{"formula": "GaP", "sg": "F-43m", "case": "slip by 1/6[11-2] on (111), in the glide set, beside an intrinsic fault, as in twinning", "xc": "HSE06 on r²SCAN geometries", "remark": "not checked against measurements", "γus (normal relaxation only, referenced to perfect crystal) [mJ/m²]": 1467, "generalised planar fault energy at full slip, measured from the fault-free crystal, with relaxation restricted to the normal direction [mJ/m²]": 31.4}
{"formula": "cubic AlIr", "sg": "Pm-3m, cubic", "case": "1/2[1-11](110) slip, 2% in-plane biaxial compression", "xc": "r2SCAN", "remark": "not checked against measurements; the energy rises all the way to the end", "γ_usf with in-plane atomic positions held fixed and relaxation along the plane normal [mJ/m²]": 1270, "fractional slip displacement at the energy maximum, relaxed only along the plane normal": 1}
{"formula": "CdS", "sg": "P63mc", "case": "slip by 1/3[2-1-10] on (0001), in the shuffle set", "xc": "PBEsol on r²SCAN geometries", "remark": "not checked against measurements", "unstable stacking-fault energy, also relaxed sideways [mJ/m²]": 475}
{"formula": "RuAl", "sg": "Pm-3m", "case": "slip by [001] on (110), under 3% tensile strain along the plane's normal, counting the work against that constant stress", "xc": "PBEsol on r²SCAN geometries", "remark": "not checked against measurements", "γ_usf with in-plane atomic positions held fixed and relaxation along the plane normal [mJ/m²]": 906}
{"formula": "cubic AlAs", "sg": "F-43m, cubic", "case": "1/6[11-2](111) slip, slip between the closely spaced atomic planes (glide set)", "xc": "r2SCAN", "remark": "not checked against measurements", "γ_usf with in-plane atomic positions held fixed and relaxation along the plane normal [mJ/m²]": 1344, "fractional slip displacement at the energy maximum, relaxed only along the plane normal": 0.5, "ideal shear strength (atoms relaxed only normal to the slip plane) [GPa]": 18.87, "generalized stacking fault energy (GSFE) at the end of the slip path, relaxed only normal to the fault plane [mJ/m²]": 26.7}
{"formula": "Os", "sg": "P63/mmc", "case": "slip by 1/3[-12-10] on (10-10), under 3% tensile strain along the plane's normal, counting the work against that constant stress", "xc": "PBEsol on r²SCAN geometries", "remark": "not checked against measurements; the true top may lie between two points", "unstable stacking-fault energy, also relaxed sideways [mJ/m²]": 1111}
{"formula": "tetragonal TiO2", "sg": "P4_2/mnm, tetragonal", "case": "slip along [110] on the (001) plane, interplanar spacing 1.48 Å at the slip plane", "xc": "r2SCAN", "remark": "not checked against measurements; a relaxation didn't converge; the crystal is soft or unstable, so it depends on the cell's height; the crystal came apart on this path, so it's no barrier to slip", "γ_usf with in-plane atomic positions held fixed and relaxation along the plane normal [mJ/m²]": 3458, "fractional slip displacement at the energy maximum, relaxed only along the plane normal": 0.5, "ideal shear strength (atoms relaxed only normal to the slip plane) [GPa]": 23.05}
{"formula": "hexagonal CdSe", "sg": "P6_3mc, hexagonal", "case": "1/3[1-100](0001) slip, slip between the closely spaced atomic planes (glide set)", "xc": "PBEsol on r²SCAN geometries", "remark": "not checked against measurements", "γ_usf with in-plane atomic positions held fixed and relaxation along the plane normal [mJ/m²]": 602, "generalized stacking fault energy (GSFE) at the end of the slip path, relaxed only normal to the fault plane [mJ/m²]": 2.9}